Computed values

compound	symmetry	system	method	result	lab value
NbZn6Sn	P4/mmm	-	r2SCAN	density 7.714 g cm⁻³; average nearest-neighbor distance ⟨dNN⟩ 2.772 angstrom; a 3.920 angstrom; c-axis lattice parameter 8.458 angstrom; mean distance d_avg of the 12 nearest atoms from the Zn site 2.847 angstrom	-
Cd3Al3Sb3S2O	Cm	-	r2SCAN	density 4.676 g cm⁻³; average nearest-neighbor distance ⟨dNN⟩ 2.299 angstrom; a 7.297 angstrom; lattice parameter b 12.67 angstrom; c-axis lattice parameter 7.054 angstrom; conventional-cell β 109.9 degrees	-
rock-salt titanium monocarbide	-	uniaxially strained by +1% along [110]	r2SCAN	density 4.879 g cm⁻³; average nearest-neighbor distance ⟨dNN⟩ 2.160 angstrom; min. Ti–1NN distance 2.160 angstrom; distance from Ti to its farthest first-shell neighbor 2.172 angstrom; strain averaged over the two transverse directions -0.214 %	unstrained TiC (cubic, Fm-3m): density 4.92 g/cm³ (theoretical)
Ca2MgTe3	Cc	-	r2SCAN	density 3.328 g cm⁻³; average nearest-neighbor distance ⟨dNN⟩ 2.891 angstrom; a 8.377 angstrom; lattice parameter b 14.72 angstrom; c-axis lattice parameter 8.292 angstrom; conventional-cell β 108.1 degrees	-